DFT results

Task: estimate the TPSS result for W3Nb2C2N3 in Pm.
Answer: computed band gap 0.0 eV

When NaF (Fm-3m) is measured, the band gap is 11.5 eV (approximate value).
Task: estimate the HSE06@PBE result for rock-salt sodium fluoride in Fm-3m.
Answer: computed band gap 8.5 eV

Task: estimate the DFT-LDA result for a 2D sheet of NbHfS4 (both in-plane lattice constants changed by +2%).
Answer: computed band gap 0.0 eV

Measurements on unstrained LaAlO3 (amorphous) find a band gap of 5.6 eV.
Q: What does DFT (PBE) give for cubic LAO (biaxial ε∥ = +1%, (001) plane)?
A: The computed band gap is 3.4 eV.

Q: What does HSE06@PBE give for ordered RbCl0.6Br0.4 in Immm (+1% (001) biaxial strain, out-of-plane dimension fixed)?
A: The computed band gap is 5.6 eV.

Q: What does DFT (PBE) give for ScSr2S3F in I4mm (under 4.5 GPa)?
A: The computed band gap is 1.7 eV.

Q: What does DFT (PBE) give for Sn2Ge2STe3 in Cm (biaxial ε∥ = +1%, (010) plane)?
A: The computed band gap is 0.4 eV.

Q: What does DFT-LDA give for ZrSiC2 in Cm (-2% uniaxial strain along [001])?
A: The computed band gap is 0.2 eV.